First-principles data

NiSi$_{2}$, loosely packed step along the [11-2] direction on the (111) facet, fluorite structure, unreconstructed, terrace ending in a whole Si-Ni-Si layer, one layer high, from the vicinal (597) surface with terraces 13.3 Å wide, lowest-energy edge termination in PBEsol at midway chemical potentials, whose least coordinated atom is Si with 5 neighbours, stoichiometric / LDA on rescaled PBEsol geometries (remark: the same calculation in r2SCAN+rVV10 missed its lab check) / formation energy per step-edge period 1163 meV / E$_{step}$ per unit length 177.0 meV/Å